Ca2Al2O5 in Ima2 was studied in diffusion Monte Carlo on cohesion (with LDA's fixed nodes, against r2SCAN), where its ΔE_coh (DMC − DFT) equals -0.07 eV atom⁻¹. Cl₂SeSr₂ in P3̄m1 was studied in diffusion Monte Carlo on cohesion (with LDA's fixed nodes, against r2SCAN), where its ΔE_coh (DMC − DFT) equals 0.04 eV atom⁻¹. AlO₆Y₃ in Cmc2₁ was studied in diffusion Monte Carlo on cohesion (with LDA's fixed nodes, against r2SCAN), where its ΔE_coh (DMC − DFT) equals 0.08 eV atom⁻¹. K2MgF4 in I4/mmm was studied in diffusion Monte Carlo on cohesion (with LDA's fixed nodes, against r2SCAN), where its ΔE_coh (DMC − DFT) equals -0.04 eV atom⁻¹. orthorhombic Se₂Si in Ibam was studied in diffusion Monte Carlo on cohesion (with LDA's fixed nodes, against r2SCAN+rVV10), where its ΔE_coh (DMC − DFT) equals -0.10 eV atom⁻¹. Within diffusion Monte Carlo on cohesion (with LDA's fixed nodes, against r2SCAN), Al2CS in I-42d is found to have a ΔE_coh (DMC − DFT) of 0.00 eV atom⁻¹. Within diffusion Monte Carlo on cohesion (with LDA's fixed nodes, against r2SCAN), B₂Rb₂Se₇ in C2/c is found to have a ΔE_coh (DMC − DFT) of -0.01 eV atom⁻¹. Within diffusion Monte Carlo on cohesion (with LDA's fixed nodes, against r2SCAN), Mg₇N₆Si in Ibam is found to have a ΔE_coh (DMC − DFT) of -0.05 eV atom⁻¹. Within diffusion Monte Carlo on cohesion (with LDA's fixed nodes, against r2SCAN+rVV10), T2-MgAl2C2 in P-3m1 is found to have a ΔE_coh (DMC − DFT) of -0.20 eV atom⁻¹. BaC₂N₂S₂ in C2/c was studied in diffusion Monte Carlo on cohesion (with LDA's fixed nodes, against r2SCAN), where its ΔE_coh (DMC − DFT) equals -0.06 eV atom⁻¹. Within diffusion Monte Carlo on cohesion (with LDA's fixed nodes, against r2SCAN), PSi in P6₃/mmc is found to have a ΔE_coh (DMC − DFT) of -0.02 eV atom⁻¹. Within diffusion Monte Carlo on cohesion (with LDA's fixed nodes, against r2SCAN), C₆MgN₆Na₄S₆ in P3̄1c is found to have a ΔE_coh (DMC − DFT) of -0.07 eV atom⁻¹. BBaLiO₃ in P2₁/c was studied in diffusion Monte Carlo on cohesion (with LDA's fixed nodes, against r2SCAN), where its ΔE_coh (DMC − DFT) equals -0.07 eV atom⁻¹. Within diffusion Monte Carlo on cohesion (with LDA's fixed nodes, against r2SCAN), SrMg2As2 in P-3m1 is found to have a ΔE_coh (DMC − DFT) of -0.09 eV atom⁻¹. Within diffusion Monte Carlo on cohesion (with LDA's fixed nodes, against r2SCAN), Ba₃O₄P₂Se₄ in P1̄ is found to have a ΔE_coh (DMC − DFT) of -0.13 eV atom⁻¹. Within diffusion Monte Carlo on cohesion (with LDA's fixed nodes, against r2SCAN+rVV10), F₂N₅PS₃ in R3m is found to have a ΔE_coh (DMC − DFT) of -0.19 eV atom⁻¹. cubic SrF2 in Fm-3m was studied in diffusion Monte Carlo on cohesion (with LDA's fixed nodes, against r2SCAN), where its ΔE_coh (DMC − DFT) equals -0.03 eV atom⁻¹. Within diffusion Monte Carlo on cohesion (with LDA's fixed nodes, against r2SCAN), F₆SiSr in R3̄m is found to have a ΔE_coh (DMC − DFT) of 0.06 eV atom⁻¹. Ba₃S₅Si in Pnma was studied in diffusion Monte Carlo on cohesion (with LDA's fixed nodes, against r2SCAN), where its ΔE_coh (DMC − DFT) equals -0.01 eV atom⁻¹. N₃PSi in Pmn2₁ was studied in diffusion Monte Carlo on cohesion (with LDA's fixed nodes, against r2SCAN), where its ΔE_coh (DMC − DFT) equals 0.04 eV atom⁻¹. AsSi in R3m was studied in diffusion Monte Carlo on cohesion (with LDA's fixed nodes, against r2SCAN), where its ΔE_coh (DMC − DFT) equals -0.04 eV atom⁻¹. Within diffusion Monte Carlo on cohesion (with LDA's fixed nodes, against r2SCAN), Al₂O₇Sb₂Sr in R3̄ is found to have a ΔE_coh (DMC − DFT) of -0.03 eV atom⁻¹. HISSr in P6₃mc was studied in diffusion Monte Carlo on cohesion (with LDA's fixed nodes, against r2SCAN+rVV10), where its ΔE_coh (DMC − DFT) equals -0.06 eV atom⁻¹. chalcopyrite MgP₂Si was studied in diffusion Monte Carlo on cohesion (with LDA's fixed nodes, against r2SCAN), where its ΔE_coh (DMC − DFT) equals -0.05 eV atom⁻¹.